First-principles data

Task: estimate the DFT (r2SCAN) result for the V_O+H complex in a-SnZnO with Sn:Zn = 1:1 (mean value over the sites) (remark: a learned potential made the glass; not checked against measurements; in r2SCAN it would probably ionise first at some sites).
Answer: lowest single-hop barrier (charge +1, from H on metal to a hydroxyl) 0.90 eV

Task: estimate the binary-encounter-Bethe (BEB) theory on G0W0 levels//ωB97X-D3(BJ) result for gaseous TeH(OEt) (name: ethoxohydridotellurium) (remark: not checked against measurements).
Answer: total electron-impact ionization cross section at 10 eV 0.466 Å², total electron-impact ionization cross section at 12 eV 1.21 Å², total electron-impact ionization cross section at 15 eV 2.80 Å², total electron-impact ionization cross section at 20 eV 5.74 Å², total electron-impact ionization cross section at 30 eV 9.82 Å² and total electron-impact ionization cross section at 50 eV 12.8 Å²